Task: estimate the PBE0-D3(BJ) result for the gas-phase reaction Rh(iPr-amd)(C2H4)2 → Rh(iPr-amd)(C2H4) + C2H4 (iPr-amd: N,N'-diisopropylacetamidinato).
Answer: shortest Rh-C distance to the leaving ligand in the reactant 2.104 Å, longest Rh-C distance to the leaving ligand in the reactant 2.120 Å, total Wiberg-Mayer bond order to the leaving ligand 1.06, Bader charge on the leaving ligand in the reactant -0.10 e and electronic dissociation energy to unrelaxed fragments 213 kJ/mol

Task: estimate the HSE06 on r2SCAN geometries result for As-doped Ge (Fd-3m, 3.4×10²⁰ cm⁻³, 0.781 at.% substitutional As) (periodic array of neutral dopants, at the undoped r2SCAN lattice, no spin-orbit coupling, conduction band edge taken at L) (remark: not checked against measurements).
Answer: Fermi level above the conduction band edge (undoped host with as many electrons in rigid bands) 0.293 eV and density of states at the Fermi level (undoped host with as many electrons in rigid bands) 2e+21 per eV per cm³

Q: What does r2SCAN-D4//ωB97X-D3(BJ) give for the gas-phase dissociation ZnCl(hmds) → ZnCl + hmds (hmds: bis(trimethylsilyl)amido) (remark: not checked against measurements)?
A: The bond dissociation energy at 0 K is 3.75 eV.

Task: estimate the RPBE//rev-vdW-DF2 result for the reaction Cu(hfac)* + O* → Cu* + CF3C(O)2CHC(CF3)O* on Cu(111) (hfac: hexafluoroacetylacetonate) (remark: the saddle is only one stage's, and another may be higher; DFT didn't follow the whole path).
Answer: activation barrier from the separately adsorbed reactants 1.45 eV

Q: What does r2SCAN ΔSCF on r2SCAN+rVV10 geometries give for a C atom (bonded to 3 H and C; one of 2 alike) of intact adsorbed acetone on a-HfO2 (6.7 OH/nm²) (coverage 0.84 per nm²) (remark: not checked against measurements; one small patch, and a learned potential made the glass; a bond of the surface opens)?
A: The core-level C 1s binding-energy shift (relative to C bonded to 3 H and C in gaseous acetone) is -1.90 eV, the initial-state part of the C 1s shift (relative to C bonded to 3 H and C in gaseous acetone) is -0.56 eV and the final-state (screening) part of the C 1s shift (relative to C bonded to 3 H and C in gaseous acetone) is -1.34 eV.

Task: estimate the HSE06-D3(BJ)//r2SCAN+rVV10 result for the etch step CHF3(g) → CHF2 (on 1 S) + F (on 2 Mo) (CHF3 breaking its C-F bond) on monolayer MoS2, with one top S in 16 missing (1.40 nm² cell) (remark: not checked against measurements).
Answer: activation barrier (from the adsorbed state) 1.89 eV, transition-state energy (relative to the separated reactants) 1.66 eV, reverse barrier (from an intermediate) 0.72 eV and overall barrier (largest rise from any state to a later one) 1.89 eV

Q: What does LAK + Boltzmann transport give for Al3Lu(111) (AuCu3 structure type) with 1 N_ads per cell (120 Å² surface cell) (remark: the same calculation in r2SCAN missed its lab check on pure metals)?
A: The diffuseness 1 - p of electron scattering (share of drift momentum lost, 0 if specular) is 0.711, the added resistivity times thickness per surface of a thick film is 15.72 μΩ cm nm, the diffuse-scattering cross-section per defect is 8.1 Å² and the rise in resistivity times thickness over the clean surface's, scaled to one defect per nm² is 1.78 μΩ cm nm.

Q: What does HISS give for a Ca_Si center in 4H-SiC (on the quasi-cubic site of Si, net spin 1 μB at charge +1 and 2 μB at charge 0) (remark: the spin is unsure; may be a broken-symmetry spin state)?
A: The mass-weighted displacement ΔQ between the charge states (+1/0) is 1.18 amu^½ Å and the largest displacement of an atom between the charge states (+1/0) is 0.12 Å.